Computed values

PBEsol run on tetragonal FeMnV₂ [P4/mmm, #123], (110)-oriented surface, slab thickness = 8.0 Å (remark: doubtful) finished: average DOS within approximately ±0.2 eV of the Fermi level = 0.857 states/eV per atom
r2SCAN run on NbC [P63/mmc], (10-10) surface, 10.8 Å film finished: average DOS within approximately ±0.2 eV of the Fermi level = 0.449 states/eV per atom
PBE run on tetragonal Cu₂As [P4/nmm, #129], (001)-oriented surface, slab thickness = 5.9 Å finished: average DOS within approximately ±0.2 eV of the Fermi level = 0.464 states/eV per atom
PBE run on monoclinic VTa₅C₆ [C2/m, #12], (100)-oriented surface, slab thickness = 6.6 Å finished: average DOS within approximately ±0.2 eV of the Fermi level = 0.401 states/eV per atom
PBEsol run on NiCu4, (001) film, about 11 Å thick ({311} on the underlying cubic axes), with Ag for the outermost Cu finished: average DOS within approximately ±0.2 eV of the Fermi level = 0.499 states/eV per atom
r2SCAN run on CoNiCu [I4mm], (100) surface, 6.2 Å film finished: average DOS within approximately ±0.2 eV of the Fermi level = 0.798 states/eV per atom, spin polarization around the Fermi energy = -61.31 %, highest spin moment of any atom = 2.085 Bohr magnetons
LDA run on tungsten finished: average DOS within approximately ±0.2 eV of the Fermi level = 0.486 states/eV per atom, mean carrier speed at the Fermi energy = 8.100 10⁵ m/s
LDA run on monoclinic PbSn₂Si [P2₁/m, #11], (010)-oriented surface, slab thickness = 8.9 Å finished: average DOS within approximately ±0.2 eV of the Fermi level = 0.376 states/eV per atom
LDA run on monoclinic ReWS₄ [Cm, #8], nanosheet, 2L finished: average DOS within approximately ±0.2 eV of the Fermi level = 0.445 states/eV per atom
PBEsol run on HfC, (110) film, about 10 Å thick finished: average DOS within approximately ±0.2 eV of the Fermi level = 0.307 states/eV per atom
PBEsol run on rock salt zirconium nitride, (110)-oriented surface, slab thickness = 19.3 Å finished: average DOS within approximately ±0.2 eV of the Fermi level = 0.375 states/eV per atom
LDA run on WC-type molybdenum phosphide, (112̄0)-oriented surface, slab thickness = 6.4 Å finished: average DOS within approximately ±0.2 eV of the Fermi level = 0.732 states/eV per atom
rev-vdW-DF2 run on W₂Ta, (001)-cut slab, ≈14-Å-thick layer, film plane {110} in the underlying cubic frame, outermost W exchanged for Re finished: average DOS within approximately ±0.2 eV of the Fermi level = 0.640 states/eV per atom
PBE run on orthorhombic CoFeMn [Fmm2, #42], (100)-oriented surface, slab thickness = 5.5 Å finished: average DOS within approximately ±0.2 eV of the Fermi level = 1.372 states/eV per atom, spin polarization around the Fermi energy = -16.58 %, highest spin moment of any atom = 4.081 Bohr magnetons
PBE run on monoclinic Cu₅Au₂ [C2/m, #12], (100)-oriented surface, slab thickness = 4.4 Å finished: average DOS within approximately ±0.2 eV of the Fermi level = 0.334 states/eV per atom
AM05 run on tetragonal CoMo [P4/mmm, #123], (101)-oriented surface, slab thickness = 4.3 Å finished: average DOS within approximately ±0.2 eV of the Fermi level = 1.335 states/eV per atom
PBE run on LiNbO3-type lithium osmate [R3c, #161] finished: average DOS within approximately ±0.2 eV of the Fermi level = 0.555 states/eV per atom
PBEsol run on orthorhombic NiSi₂P₃ [Imm2, #44], (010)-oriented surface, slab thickness = 11.1 Å finished: average DOS within approximately ±0.2 eV of the Fermi level = 0.435 states/eV per atom
PBE run on Fe2S3 [R-3c] (remark: doubtful) finished: average DOS within approximately ±0.2 eV of the Fermi level = 0.418 states/eV per atom
r2SCAN run on L12 CdPt₃, (111)-oriented surface, slab thickness = 6.9 Å finished: average DOS within approximately ±0.2 eV of the Fermi level = 0.927 states/eV per atom
PBE run on hexagonal Ga₄YLi [P6̄m2, #187], (112̄0)-oriented surface, slab thickness = 4.4 Å finished: average DOS within approximately ±0.2 eV of the Fermi level = 0.694 states/eV per atom
PBE run on hexagonal ZrHfN₂ [P6̄m2, #187], (112̄0)-oriented surface, slab thickness = 4.7 Å finished: average DOS within approximately ±0.2 eV of the Fermi level = 0.634 states/eV per atom
PBEsol run on rhombohedral AuNi [R3̄m, #166], (101̄0)-oriented surface, slab thickness = 6.5 Å finished: average DOS within approximately ±0.2 eV of the Fermi level = 1.600 states/eV per atom, spin polarization around the Fermi energy = -74.45 %, highest spin moment of any atom = 0.722 Bohr magnetons
PBEsol run on IrCoGeSi [P21], (100) surface, 4.6 Å film finished: average DOS within approximately ±0.2 eV of the Fermi level = 0.628 states/eV per atom